Relaxed structures from a DFT study of PdSi (Pnma); MnP-type structure, axes b < a < c, in tension along [100]

They can include metastable forms, forms that only their symmetry keeps from distorting, and reference structures, such as a clean host or a free molecule. Many lattices were held, and may come from another functional.

The crystal (PdSi), relaxed in r2SCAN with its tensile strain held at 1% and its other strains free:
{"group": "Pnma", "cell": {"a": 5.636, "b": 3.433, "c": 6.125}, "sites": [["Pd", "4c", 0.0022, 0.75, 0.1916], ["Si", "4c", 0.1766, 0.75, 0.5717]]}

The crystal (PdSi), relaxed in r2SCAN with its tensile strain held at 2.5% and its other strains free:
{"group": "Pnma", "cell": {"a": 5.72, "b": 3.393, "c": 6.13}, "sites": [["Pd", "4c", 0.0015, 0.75, 0.1922], ["Si", "4c", 0.1774, 0.75, 0.57]]}

The crystal (PdSi), relaxed in r2SCAN with its tensile strain held at 5% and its other strains free:
{"group": "Pnma", "cell": {"a": 5.859, "b": 3.313, "c": 6.154}, "sites": [["Pd", "4c", 0.0007, 0.25, 0.1935], ["Si", "4c", 0.1789, 0.25, 0.5669]]}

The crystal (PdSi), relaxed in r2SCAN with its tensile strain held at 7.5% and its other strains free:
{"group": "Pnma", "cell": {"a": 5.999, "b": 3.253, "c": 6.153}, "sites": [["Pd", "4c", 0.0002, 0.25, 0.1946], ["Si", "4c", 0.1802, 0.25, 0.5648]]}

The crystal (PdSi), relaxed in r2SCAN with its tensile strain held at 10% and its other strains free:
{"group": "Pnma", "cell": {"a": 6.138, "b": 3.178, "c": 6.168}, "sites": [["Pd", "4c", 0.0005, 0.25, 0.1956], ["Si", "4c", 0.1809, 0.25, 0.562]]}

The crystal (PdSi), relaxed in r2SCAN with its tensile strain held at 12.5% and its other strains free:
{"group": "Pnma", "cell": {"a": 6.278, "b": 3.115, "c": 6.167}, "sites": [["Pd", "4c", 0.0023, 0.25, 0.1965], ["Si", "4c", 0.1813, 0.25, 0.56]]}

The crystal (PdSi), relaxed in r2SCAN with its tensile strain held at 15% and its other strains free:
{"group": "Pnma", "cell": {"a": 6.417, "b": 3.06, "c": 6.161}, "sites": [["Pd", "4c", 0.0047, 0.25, 0.1975], ["Si", "4c", 0.1821, 0.25, 0.559]]}

The crystal (PdSi), relaxed in r2SCAN with its tensile strain held at 20% and its other strains free:
{"group": "Pnma", "cell": {"a": 6.696, "b": 2.939, "c": 6.174}, "sites": [["Pd", "4c", 0.0284, 0.25, 0.1988], ["Si", "4c", 0.1771, 0.25, 0.5642]]}

The crystal (PdSi), relaxed in r2SCAN with its tensile strain held at 17.5% and its other strains free:
{"group": "Pnma", "cell": {"a": 6.557, "b": 2.999, "c": 6.162}, "sites": [["Pd", "4c", 0.012, 0.25, 0.1987], ["Si", "4c", 0.1822, 0.25, 0.5595]]}

The crystal (PdSi), relaxed in PBEsol with its tensile strain held at 1% and its other strains free:
{"group": "Pnma", "cell": {"a": 5.613, "b": 3.418, "c": 6.085}, "sites": [["Pd", "4c", 0.0047, 0.25, 0.1902], ["Si", "4c", 0.1774, 0.25, 0.573]]}

The crystal (PdSi), relaxed in PBEsol with its tensile strain held at 2.5% and its other strains free:
{"group": "Pnma", "cell": {"a": 5.696, "b": 3.369, "c": 6.098}, "sites": [["Pd", "4c", 0.0044, 0.25, 0.1908], ["Si", "4c", 0.1784, 0.25, 0.5708]]}

The crystal (PdSi), relaxed in PBEsol with its tensile strain held at 5% and its other strains free:
{"group": "Pnma", "cell": {"a": 5.835, "b": 3.281, "c": 6.131}, "sites": [["Pd", "4c", 0.004, 0.25, 0.6921], ["Si", "4c", 0.1802, 0.25, 0.067]]}

The crystal (PdSi), relaxed in PBEsol with its tensile strain held at 7.5% and its other strains free:
{"group": "Pnma", "cell": {"a": 5.974, "b": 3.205, "c": 6.145}, "sites": [["Pd", "4c", 0.0042, 0.25, 0.1932], ["Si", "4c", 0.1818, 0.25, 0.5641]]}

The crystal (PdSi), relaxed in PBEsol with its tensile strain held at 10% and its other strains free:
{"group": "Pnma", "cell": {"a": 6.113, "b": 3.125, "c": 6.16}, "sites": [["Pd", "4c", 0.0052, 0.75, 0.1942], ["Si", "4c", 0.1828, 0.75, 0.561]]}

The crystal (PdSi), relaxed in PBEsol with its tensile strain held at 12.5% and its other strains free:
{"group": "Pnma", "cell": {"a": 6.252, "b": 3.064, "c": 6.154}, "sites": [["Pd", "4c", 0.007, 0.25, 0.6951], ["Si", "4c", 0.1837, 0.25, 0.0593]]}

The crystal (PdSi), relaxed in PBEsol with its tensile strain held at 15% and its other strains free:
{"group": "Pnma", "cell": {"a": 6.391, "b": 3.011, "c": 6.143}, "sites": [["Pd", "4c", 0.009, 0.75, 0.3039], ["Si", "4c", 0.1851, 0.75, 0.9416]]}

The crystal (PdSi), relaxed in PBEsol with its tensile strain held at 17.5% and its other strains free:
{"group": "Pnma", "cell": {"a": 6.529, "b": 2.963, "c": 6.13}, "sites": [["Pd", "4c", 0.0118, 0.75, 0.1973], ["Si", "4c", 0.1862, 0.75, 0.558]]}

The crystal (PdSi), relaxed in PBEsol with its tensile strain held at 20% and its other strains free:
{"group": "Pnma", "cell": {"a": 6.668, "b": 2.923, "c": 6.109}, "sites": [["Pd", "4c", 0.0154, 0.25, 0.6984], ["Si", "4c", 0.1873, 0.25, 0.0587]]}

The crystal (PdSi), relaxed in PBEsol with its tensile strain held at 25% and its other strains free:
{"group": "Pnma", "cell": {"a": 6.946, "b": 2.839, "c": 6.085}, "sites": [["Pd", "4c", 0.0465, 0.75, 0.8031], ["Si", "4c", 0.1718, 0.75, 0.4263]]}

The crystal (PdSi), relaxed in PBEsol with its tensile strain held at 23.75% and its other strains free:
{"group": "Pnma", "cell": {"a": 6.877, "b": 2.859, "c": 6.084}, "sites": [["Pd", "4c", 0.0299, 0.25, 0.801], ["Si", "4c", 0.1838, 0.25, 0.435]]}

The crystal (PdSi), relaxed in PBEsol with its tensile strain held at 23.13% and its other strains free:
{"group": "Pnma", "cell": {"a": 6.842, "b": 2.87, "c": 6.086}, "sites": [["Pd", "4c", 0.026, 0.25, 0.1992], ["Si", "4c", 0.1857, 0.25, 0.5632]]}

The crystal (PdSi), relaxed in PBEsol with its tensile strain held at 22.5% and its other strains free:
{"group": "Pnma", "cell": {"a": 6.807, "b": 2.881, "c": 6.089}, "sites": [["Pd", "4c", 0.0224, 0.25, 0.1992], ["Si", "4c", 0.1869, 0.25, 0.5616]]}

The crystal (PdSi), relaxed in PBEsol with its tensile strain held at 21.99% and its other strains free:
{"group": "Pnma", "cell": {"a": 6.779, "b": 2.889, "c": 6.093}, "sites": [["Pd", "4c", 0.0208, 0.25, 0.6991], ["Si", "4c", 0.1871, 0.25, 0.0608]]}

The crystal (PdSi), relaxed in PBEsol with its tensile strain held at 21.41% and its other strains free:
{"group": "Pnma", "cell": {"a": 6.747, "b": 2.899, "c": 6.097}, "sites": [["Pd", "4c", 0.0189, 0.25, 0.6989], ["Si", "4c", 0.1875, 0.25, 0.06]]}

The crystal (PdSi), relaxed in RPBE with its tensile strain held at 1% and its other strains free:
{"group": "Pnma", "cell": {"a": 5.724, "b": 3.439, "c": 6.239}, "sites": [["Pd", "4c", 0.0028, 0.25, 0.1918], ["Si", "4c", 0.177, 0.25, 0.57]]}

The crystal (PdSi), relaxed in RPBE with its tensile strain held at 2.5% and its other strains free:
{"group": "Pnma", "cell": {"a": 5.809, "b": 3.377, "c": 6.271}, "sites": [["Pd", "4c", 0.0023, 0.25, 0.1927], ["Si", "4c", 0.178, 0.25, 0.5673]]}

The crystal (PdSi), relaxed in RPBE with its tensile strain held at 5% and its other strains free:
{"group": "Pnma", "cell": {"a": 5.951, "b": 3.321, "c": 6.264}, "sites": [["Pd", "4c", 0.0014, 0.25, 0.1939], ["Si", "4c", 0.1797, 0.25, 0.5653]]}

The crystal (PdSi), relaxed in RPBE with its tensile strain held at 7.5% and its other strains free:
{"group": "Pnma", "cell": {"a": 6.093, "b": 3.25, "c": 6.272}, "sites": [["Pd", "4c", 0.0015, 0.25, 0.1951], ["Si", "4c", 0.1812, 0.25, 0.5628]]}

The crystal (PdSi), relaxed in RPBE with its tensile strain held at 10% and its other strains free:
{"group": "Pnma", "cell": {"a": 6.234, "b": 3.181, "c": 6.276}, "sites": [["Pd", "4c", 0.0022, 0.25, 0.1961], ["Si", "4c", 0.1821, 0.25, 0.5604]]}

The crystal (PdSi), relaxed in RPBE with its tensile strain held at 12.5% and its other strains free:
{"group": "Pnma", "cell": {"a": 6.376, "b": 3.125, "c": 6.267}, "sites": [["Pd", "4c", 0.0032, 0.25, 0.1971], ["Si", "4c", 0.1827, 0.25, 0.5587]]}

The crystal (PdSi), relaxed in RPBE with its tensile strain held at 15% and its other strains free:
{"group": "Pnma", "cell": {"a": 6.518, "b": 3.07, "c": 6.258}, "sites": [["Pd", "4c", 0.0068, 0.25, 0.1982], ["Si", "4c", 0.184, 0.25, 0.558]]}

The crystal (PdSi), relaxed in RPBE with its tensile strain held at 17.5% and its other strains free:
{"group": "Pnma", "cell": {"a": 6.659, "b": 3.021, "c": 6.247}, "sites": [["Pd", "4c", 0.0122, 0.25, 0.1993], ["Si", "4c", 0.1845, 0.25, 0.5585]]}

The crystal (PdSi), relaxed in RPBE with its tensile strain held at 22.5% and its other strains free:
{"group": "Pnma", "cell": {"a": 6.943, "b": 2.915, "c": 6.279}, "sites": [["Pd", "4c", 0.0539, 0.25, 0.1979], ["Si", "4c", 0.162, 0.25, 0.5747]]}

The crystal (PdSi), relaxed in RPBE with its tensile strain held at 21.25% and its other strains free:
{"group": "Pnma", "cell": {"a": 6.872, "b": 2.941, "c": 6.261}, "sites": [["Pd", "4c", 0.0369, 0.25, 0.1993], ["Si", "4c", 0.1743, 0.25, 0.5672]]}

The crystal (PdSi), relaxed in RPBE with its tensile strain held at 20.62% and its other strains free:
{"group": "Pnma", "cell": {"a": 6.836, "b": 2.96, "c": 6.24}, "sites": [["Pd", "4c", 0.0246, 0.25, 0.2003], ["Si", "4c", 0.1818, 0.25, 0.5624]]}

The crystal (PdSi), relaxed in RPBE with its tensile strain held at 20% and its other strains free:
{"group": "Pnma", "cell": {"a": 6.801, "b": 2.97, "c": 6.243}, "sites": [["Pd", "4c", 0.0222, 0.25, 0.2001], ["Si", "4c", 0.1825, 0.25, 0.5614]]}
